DFT results

According to r2SCAN+rVV10, strontium-doped tetragonal ZrO2 (space group P42/nmc) with Sr on 9.38% of its cation sites and compensating vacancies on 4.69% of its O sites (0 GPa, Zr29Sr3O61 quasirandom supercell, single configuration) (remark: the tetragonal cell is distorted, and is tetragonal only on average; nearer to cubic than to tetragonal) has an effective coordination of Sr atoms of 7.0, a mean bond distance of Sr to its bonded neighbours of 2.478 angstrom, an effective coordination of Zr atoms of 6.7, a mean bond distance of Zr to its bonded neighbours of 2.151 angstrom, an effective coordination of O atoms of 3.4 and a mean bond distance of O to its bonded neighbours of 2.162 angstrom.
According to DD-RSH-CAM, Re on In's site in ZnInGaO4 in R3m has a nearest-neighbour Re–O distance, charge state +4 of 1.81 angstrom, a distance of the Re atom from the lattice site, charge +4 of 0.14 angstrom, a nearest-neighbour Re–O distance, charge state +3 of 1.81 angstrom, a distance of the Re atom from the lattice site, charge +3 of 0.08 angstrom, a nearest-neighbour Re–O distance, charge state +2 of 1.94 angstrom and a distance of the Re atom from the lattice site, charge +2 of 0.01 angstrom.
According to r2SCAN, Sb-for-Si substitution at the fluorite CoSi2 Σ3 (112)[1-10] STGB (most favorable segregation site, 1 solute per 1.04 nm²) has a d_min(Sb-Co) at the Sb solute of 2.41 angstrom, a d_min(Sb-Si) at the Sb solute of 2.64 angstrom, a QTAIM charge of the Sb solute of 0.17 e and a V_Vor(Sb solute) of 18.3 Å³.
At the ωB97X-D3(BJ) level, gaseous MoO(OSiH3)(OH)Br2 shows a dipole moment of 1.97 D.
At the scalar-relativistic r2SCAN level, the Zr–La pair (neutral atoms, isolated) (putative electronic ground state) shows an energy of the highest occupied orbital at an internuclear distance of 1.4 Å of -3.18 eV, an energy of the highest occupied orbital at an internuclear distance of 1.5 Å of -2.98 eV, an energy of the highest occupied orbital at an internuclear distance of 1.6 Å of -2.81 eV, an energy of the highest occupied orbital at an internuclear distance of 1.8 Å of -2.89 eV, an energy of the highest occupied orbital at an internuclear distance of 2 Å of -2.55 eV and an energy of the highest occupied orbital at an internuclear distance of 2.2 Å of -2.91 eV.
According to optB88-vdW//r2SCAN+rVV10, the reaction MoO2Br2 → MoO2Br* + Br* on amorphous Al2O3 with 7.2 OH per nm² (1.11 nm² cell) (remark: r2SCAN+rVV10 missed its lab check on barriers; includes a surface proton's move; one patch of a glass that a learned potential made; other bonds change too; the slab has a lower form) has an ETS − EIS, with the adsorbed state as initial state (IS) of 1.28 eV.
At the LAK ΔSCF on r2SCAN geometries level, an Al atom (bonded to 5 O at 1.73 to 2.16 Å; 3.9 Å into the amorphous Al2O3 from the electrode's outer plane) in a stack of TiN(001)/a-Al2O3/TiN(001) (+5.2 O/nm²) (remark: atoms' shifts narrowly missed their lab check; one small model of the interface; the stack has a lower, rebuilt form; the shift's zero is unsure by a few tenths of an eV; the frozen core made Al's shifts 12% off in test molecules) shows an Al 2p BE shift (reference: mean peak position in amorphous Al2O3, 3–5.5 Å from the metal) of 0.24 eV.
At the HSE06 level, an O–P defect pair (O_i–P_Si) in α-quartz silicon dioxide in No. 154 (lowest formation energy configuration for each q) (remark: the supercell may bias an open shell's anisotropy; not checked against measurements) shows a rate of change of formation energy with (001) in-plane biaxial tensile strain at charge 0 of -1 meV/%, a strain sensitivity of the defect formation energy under [100] uniaxial tensile stress, signed minimum over orientations (q = 0) of -5 meV/% and a strain derivative of the defect formation energy for uniaxial stress along [100] (tensile strain positive), charge state 0, maximum over defect orientations of 8 meV/%.